{"formula": "MnNiAs4", "sg": "P2/m", "xc": "r2SCAN", "magnetic moment per atom [μ_B/atom]": 0.0}
{"formula": "Nb2FeSi2", "sg": "Immm", "xc": "r2SCAN", "Bader partial charge averaged over Nb sites [e]": 1.03, "Bader partial charge averaged over Fe sites [e]": -0.46, "Bader partial charge averaged over Si sites [e]": -0.80}
{"formula": "Cs2KAmBr6", "sg": "Fm-3m", "xc": "HSE06", "calculated direct gap Eg^dir [eV]": 2.79}
{"formula": "Cu10Ge3", "sg": "P63/m", "xc": "r2SCAN", "ρ × λ (worst axis) [×10⁻¹⁶ Ω m²]": 14.5}
{"formula": "C6H14Ge3N2O6", "sg": "P21212", "xc": "r²SCAN+rVV10", "me*[100] [m_e]": 0.57, "electron effective mass along b [m_e]": 0.76, "me* along c [m_e]": 28}
{"formula": "PrNdZn2Sb2O2", "sg": "P4mm", "xc": "r2SCAN", "formation energy per atom [eV per atom]": -1.8}
{"formula": "TaNbPt", "sg": "Fmm2", "xc": "r2SCAN", "orbital-resolved DOS at EF for Ta 5d (eV⁻¹ per Ta atom)": 0.82, "orbital-resolved DOS at EF for Nb 4d (eV⁻¹ per Nb atom)": 0.82, "orbital-resolved DOS at EF for Pt 5d (eV⁻¹ per Pt atom)": 0.30}
{"formula": "Ti5Mn4Pt", "sg": "P4/mmm", "xc": "r2SCAN", "volume scaling exponent of the magnetic moment": 5.41, "B [GPa]": 127}
{"formula": "YRu2", "sg": "Fd-3m", "xc": "r2SCAN", "unscreened intraband plasma energy [eV]": 4.02, "ħω of the lowest plasmon [eV]": 10.25, "quasi-static Q_LSPR (−ε1/ε2) at 633 nm": 0.58, "αs (opaque sample) [%]": 30, "daylight transmittance of a 10 nm film [%]": 11, "mean imaginary dielectric constant ε₂ due to interband transitions at wavelengths of 800 to 2500 nm": 59}
{"formula": "Na2TaNbN4", "sg": "P2/m", "xc": "r2SCAN", "cell volume per atom [Å^3/atom]": 12}
{"formula": "hohmannite (Fe2O(SO4)2·8H2O)", "xc": "r²SCAN + spin-orbit coupling", "magnetocrystalline anisotropy K [MJ/m³]": 0.028, "magnetic anisotropy energy (MAE) [meV per magnetic atom]": 0.029}
{"formula": "Gd3Mg3CuIn2", "sg": "P-62m", "xc": "r2SCAN", "magnitude of the Mg quadrupole coupling constant [MHz]": 0.556, "maximum magnesium nuclear quadrupole resonance (NQR) frequency [MHz]": 0.162, "principal component of the electric field gradient at the copper site [×10²¹ V/m²]": -0.35, "asymmetry parameter of the electric field gradient at Cu": 0.60, "magnitude of the Cu quadrupole coupling constant [MHz]": 1.89, "maximum copper nuclear quadrupole resonance (NQR) frequency [MHz]": 1.00}
{"formula": "LiNiGaF6", "sg": "P42nm", "xc": "r²SCAN+U", "calculated direct gap Eg^dir [eV]": 5.48}
{"formula": "SiTeCl", "sg": "C2/m", "xc": "r²SCAN+rVV10", "magnitude of the Cl quadrupole coupling constant [MHz]": 39.1, "maximum chlorine nuclear quadrupole resonance (NQR) frequency [MHz]": 19.5}
{"formula": "Ta5Ga2As", "sg": "Fmmm", "xc": "r2SCAN", "real part ε1 of the complex permittivity for 633 nm light": 4.7, "absorptive part ε2 of the complex permittivity for 633 nm light": 23}
{"formula": "BaCa3F8", "sg": "Pm-3m", "xc": "r2SCAN", "energy above the convex hull [meV per atom]": 57, "energy of cohesion [eV per atom]": 5.45, "ρ [g cm⁻³]": 3.78}